Calculated properties

BaPbSn2F8, neutral vacancy on the fluorine sublattice (site 3 of 4) in a sheet, 24 atoms/cell by GGA-PBE => distance between the outermost atomic planes 6.624 Å, avg. 1NN radial relaxation around the defect (+ outward, − inward) -0.024 Å, largest displacement magnitude among host-lattice atoms 0.561 Å
H2CdO2 (P-3m1), sheet, 3 layers by r2SCAN+D3(BJ) => distance between the outermost atomic planes 13.34 Å, mean interlayer spacing ⟨d⟩ 4.592 Å